Calculated properties

Crystal; Symmetry; System; Functional; Remark; Result; experiment
Rh2USi2; I4/mmm; -; DFT (PBEsol); -; "density 10.58 g/cm³; mean distance to the nearest neighbour 2.494 Å; lattice constant a 3.960 Å; lattice constant c 10.01 Å; mean distance from the Si site to its 5 nearest neighbours 2.378 Å"; a = 4.009, c = 10.025 Å (ThCr2Si2 type)
MnTe2; R-3m; -1.6% biaxial strain in the (0001) plane; DFT-LDA; -; net magnetic moment 0.9 μB per atom; -
Ni5Co7; Pmm2; +1% uniaxial strain along [001]; HISS; doubtful; "energy relative to the unstrained cell -31.55 meV/atom; uniaxial stress, positive in tension 2.153 GPa"; -
Ni3CoGeSi3; R3; -3% biaxial strain in the (0001) plane; SevenNet-l3i5 (machine-learned potential); -; volume 12 Å³ per atom; -